Computed values

We ran PBEsol on BaYPt2 (space group P4/mmm) and found that its Debye temperature from elastic constants is 188.7 K. When AgAuGa2Se4 (space group I-4) is calculated with r2SCAN, the a-axis lattice constant is 5.960 Å and the cell length c is 11.12 Å. When the (11-20) facet of MgCd2Se2Te (space group P3m1) (8.7 Å thick) is calculated with WC, the electron affinity (EA) is 3.91 eV. When the (1 0 0) facet of ScRhCuSi2 (space group I-4m2) (5.7 Å thick) is calculated with AM05, the workfunction is 4.08 eV. When the (1 1 0) facet of HfFeIrGa (space group F-43m) (4.3 Å thick) is calculated with r2SCAN, the DOS near E_F (about ±0.2 eV) is 0.707 states/eV per atom, the spin polarization ratio near the Fermi energy is -46.43 % and the largest single-site spin moment (m_max) is 2.570 μB. We ran LDA on TaCoAl5 (space group P4/mmm) and found that its DOS near E_F (about ±0.4 eV) is 0.486 states/eV per atom. We ran r2SCAN on the (10-10) facet of potassium bismuth sulfide (space group P-3m1) (10.5 Å thick) and found that its electron affinity (EA) is 3.28 eV. When the (0 1 0) facet of Cu2InSe2S (space group Cc) (5.9 Å thick) is calculated with HSE06 (remark: doubtful: it includes the strain energy of another functional's geometry), the surface energy is 0.47 J/m^2. When ScAl3Te6 (space group R3) is calculated with r2SCAN, the E_form is -0.64 eV/atom. When the (001) surface of Sr8Ag (space group I4/mmm) (8.8 Å film) is calculated with r2SCAN (remark: doubtful), the DOS near E_F (about ±0.2 eV) is 1.072 states/eV per atom. We ran SevenNet-0 (machine-learned potential) on SrIrGaO6 (space group P312) and found that its lowest ω_opt(Γ) (< 0 if imaginary) is 86.43 1/cm. When neutral Ga on the Sb site (site 2 of 6) in Ga5AlSb6 (space group Pm) (pure-element reservoirs, 24-atom supercell) is calculated with r2SCAN+SOC (remark: doubtful: it includes the strain energy of another functional's geometry), the formation energy E_f is 1.40 eV. We ran PBEsol on Ni6Ga8Al (space group R-3) and found that its DOS near E_F (about ±0.4 eV) is 0.289 states/eV per atom, its isotropic shear modulus μ (Hill approximation) is 77.11 GPa, its Hill Young's modulus E_H is 196.2 GPa, its C11 is 238.0 GPa, its C12 is 92.68 GPa and its C13 is 80.51 GPa. When r-TiAl2 is calculated with PBEsol, the DOS near E_F (about ±0.4 eV) is 0.462 states/eV per atom. We ran MACE-MPA-0 (machine-learned potential) on the (10-11) facet of RuNi2Cu2 (space group R-3m) (6.6 Å thick) and found that its surface energy is 2.00 J/m^2. We ran HSE12 on an ultrathin sheet of Mg2VI6 (space group C2/m) (1L) and found that its calculated band gap is 4.52 eV.